Simulation summary

Formula  Space group  System  Functional  Remark  Result
C54-TiSi2  -  Al–vacancy defect pair (Al_Ti–V_Ti), lowest-energy state along the hop path  r²SCAN  a rival form or path lies close; not checked against measurements  relaxation volume -2.2 Å³
baddeleyite-type HfO2  -  N–N defect pair (N_i–N_i), most stable configuration of each charge state  r²SCAN  not checked against measurements  defect relaxation volume for q = 0 12.6 Å³; rate of change of formation energy with (001) in-plane biaxial tensile strain at charge 0 -88 meV/%; slope of defect formation energy vs. axial tensile strain, uniaxial stress in the [100] direction, q = 0 -46 meV/%
4H-SiC  P63mc  interstitial Si, in its lowest form at each charge  HSE  not checked against measurements  V_rel (q = -2, E_F = VBM) 21.2 Å³; ΔV_rel (q = -2, E_F = E_C) 20.4 Å³; rate of change of the formation energy with equibiaxial tensile strain in (001), charge -2, Fermi level at the top of the valence band -531 meV/%; dE_f/dε for uniaxial stress ∥ [100] (ε > 0 in tension, q = -2, E_F = E_VBM, min. over orientations) -314 meV/%; formation energy change per unit tensile strain under [100] uniaxial stress, highest value over orientations, q = -2, E_F at the valence band maximum -62 meV/%
HfZrO4  Pc  Si–O defect pair (Si_Hf–O_i), alloy with ordered site occupancies, energetically preferred defect structure taken separately for each charge  HSE  not checked against measurements  V_rel (q = -2, E_F = VBM) 7.7 Å³; ΔV_rel (q = -2, E_F = E_C) 4.2 Å³; rate of change of the formation energy with equibiaxial tensile strain in (001), charge -2, Fermi level at the top of the valence band 11 meV/%; ∂E_form/∂ε for [100] uniaxial loading with free lateral relaxation, tensile strain positive, charge -2, Fermi energy at the VBM 4 meV/%
diamond cubic Si  Fd-3m  substitutional S atom, most stable configuration of each charge state  r²SCAN  -  V_rel (q = +1, E_F = VBM) 0.1 Å³; ΔV_rel (q = +1, E_F = E_C) -2.7 Å³; rate of change of the formation energy with equibiaxial tensile strain in (001), charge +1, Fermi level at the top of the valence band -1 meV/%; ∂E_form/∂ε for [110] uniaxial loading with free lateral relaxation, tensile strain positive, charge +1, Fermi energy at the VBM 0 meV/%
alpha-MoSi2  I4/mmm  Si-site Al  RPBE  not checked against measurements  relaxation volume 2.1 Å³; slope of the defect formation energy versus biaxial strain in the (001) plane (tensile positive) 12 meV/%; strain derivative of the defect formation energy under uniaxial tension along [100] 4 meV/%
InGaZnO4  P2/m  interstitial Zn, with its cations ordered, in its lowest form at each charge  HSE  the same atoms are lower as another defect; not checked against measurements  V_rel (q = +2, E_F = VBM) 21.1 Å³; ΔV_rel (q = +2, E_F = E_C) 28.4 Å³; rate of change of the formation energy with equibiaxial tensile strain in (001), charge +2, Fermi level at the top of the valence band 194 meV/%; ∂E_form/∂ε for [100] uniaxial loading with free lateral relaxation, tensile strain positive, charge +2, Fermi energy at the VBM 20 meV/%
wurtzite ZnO  P6_3mc  Zn-site Co, most stable configuration of each charge state  HSE  not checked against measurements  defect relaxation volume for q = 0 0.2 Å³; rate of change of formation energy with (001) in-plane biaxial tensile strain at charge 0 -3 meV/%; slope of defect formation energy vs. axial tensile strain, uniaxial stress in the [100] direction, q = 0 -1 meV/%
cubic Sc2O3  Ia-3  vacancy of O next to a vacancy of O, in its lowest form at each charge  r²SCAN  not checked against measurements  defect relaxation volume for q = 0 0.2 Å³; lower bound over defect orientations of the formation energy change per unit tensile biaxial strain in the (001) plane, defect charge 0 -11 meV/%; largest (most positive or least negative) strain derivative of the formation energy among defect orientations, (001) biaxial tension, q = 0 10 meV/%; lowest slope of formation energy vs. tensile strain among defect orientations, uniaxial stress along [110], charge 0 -20 meV/%; maximum ∂E_form/∂ε over orientations, uniaxial tension along [110] with lateral relaxation, charge state 0 12 meV/%
monoclinic ZrO2  -  C interstitial, lowest-energy state along the hop path  HSE  not checked against measurements  V_rel (q = -2, E_F = VBM) 9.5 Å³; ΔV_rel (q = -2, E_F = E_C) 10.6 Å³
wurtzite GaN  -  W interstitial, most stable configuration of each charge state  r²SCAN  not checked against measurements  V_rel (q = +2, E_F = VBM) 23.6 Å³; ΔV_rel (q = +2, E_F = E_C) 35.0 Å³; rate of change of the formation energy with equibiaxial tensile strain in (001), charge +2, Fermi level at the top of the valence band -315 meV/%; dE_f/dε for uniaxial stress ∥ [100] (ε > 0 in tension, q = +2, E_F = E_VBM, min. over orientations) -135 meV/%; formation energy change per unit tensile strain under [100] uniaxial stress, highest value over orientations, q = +2, E_F at the valence band maximum -92 meV/%